r²SCAN gives the bcc Mo Σ5 (310)[001] symmetrical tilt grain boundary containing Si (replacing Mo, 3.19 solute atoms per nm²) (remark: the solute changed the boundary's structure) a minimum Si–Mo separation of 2.49 Å, a Bader partial charge on the Si solute of -0.63 e and a Δδ_n (normal expansion, relative to clean GB) of -0.13 Å.